With r2SCAN, we obtain for Cr1 La3 N5 (I4/mcm) an electron effective mass of 1.10 mₑ.
With r2SCAN+rVV10, we obtain for Cd1 Cl6 Cs2 Hg1 (Fm$\bar{3}$m) an electron effective mass of 0.23 mₑ.
Calculations on CaCu2F8 (I422) with r2SCAN yield an electron effective mass of 4.20 mₑ.
With r2SCAN, we obtain for NaSrCuS2 (P2/c) an electron effective mass of 0.48 mₑ.
With r2SCAN+rVV10, we obtain for Se4 Sn1 Tl4 (P2$_{1}$/c) an electron effective mass of 0.72 mₑ.
Calculations on B1 Ge1 Nd1 O5 (P2$_{1}$/c) with r2SCAN yield an electron effective mass of 0.53 mₑ.
Calculations on Nb3 O24 P6 Rh1 (R3) with r2SCAN yield an electron effective mass of 6.40 mₑ.
Calculations on zirconium tetrachloride (P2/c) with r2SCAN+rVV10 yield an electron effective mass of 4.50 mₑ.
Calculations on Ag2ZnPdF6 (P21/c) with r2SCAN yield an electron effective mass of 5.20 mₑ.
With r2SCAN, we obtain for Al2 In1 N3 (Cmc2$_{1}$) an electron effective mass of 0.28 mₑ.
With r2SCAN, we obtain for Li3 Na1 Se6 Th2 (C2/m) an electron effective mass of 0.84 mₑ.
With r2SCAN, we obtain for CaSn(AsO4)2 (C2/m) an electron effective mass of 0.47 mₑ.
With r2SCAN+rVV10, we obtain for Al4 La12 Mn3 Se28 (P1) an electron effective mass of 6.90 mₑ.
With r2SCAN, we obtain for Cs1 F4 Li1 Na2 (Cmcm) an electron effective mass of 0.55 mₑ.
Calculations on O6 Rb1 Te2 Y1 (Pnma) with r2SCAN yield an electron effective mass of 1.70 mₑ.
Calculations on tetragonal tungsten bronze barium sodium niobate (P4bm) with r2SCAN yield an electron effective mass of 1.40 mₑ.
With r2SCAN, we obtain for Li7OF5 (Cmcm) an electron effective mass of 1.00 mₑ.
Calculations on C$_{6}$H$_{8}$O$_{4}$ (P$\bar{1}$) with r2SCAN+rVV10 yield an electron effective mass of 4.50 mₑ.
Calculations on Fr5 O6 Os1 (C2/m) with r2SCAN yield an electron effective mass of 1.90 mₑ.
Calculations on Bi1 Mn1 O8 Pa2 (I$\bar{4}$) with r2SCAN yield an electron effective mass of 8.60 mₑ.
Calculations on H6 La1 Pd2 Rb1 (C2/c) with r2SCAN yield an electron effective mass of 1.40 mₑ.
Calculations on Cl2 Eu1 H2 Sr1 (P4mm) with r2SCAN yield an electron effective mass of 0.62 mₑ.
Calculations on Ag1 Ce2 Li3 S6 (C2/m) with r2SCAN yield an electron effective mass of 36.00 mₑ.
Calculations on Rb3CeY2S6 (C2/m) with r2SCAN+rVV10 yield an electron effective mass of 0.71 mₑ.